According to HSE, K5LiSbAs (R3m) has a ΔH_f of -0.45 eV/atom.
At the HSE level, neutral copper in an interstitial position (Cu_i) in Ga4Al3Sb7 (R3) (28-atom cell, from the pure elements) (remark: doubtful: it includes the strain energy of another functional's geometry) shows an E_f of 1.79 eV.
According to DFT-LDA, nickel incorporated on the germanium sublattice (NiGe) in phenacite-type Ge3N4 (4.17% Ni) has a total spin magnetic moment of the cell of 4 μB and a highest spin magnetic moment among all atomic sites of 1.678 μB.
According to r²SCAN, B substituting for C (site 4 of 4) in Ti4Ta3NbC8 (P-1) (1 in 16) has a cell length a of 3.122 angstrom, a lattice constant b of 5.408 angstrom, a cell length c of 10.32 angstrom, an average bond length at the dopant site (6 nearest neighbors) of 2.226 angstrom and a lattice volume change on a per-atom basis of 0.584 %.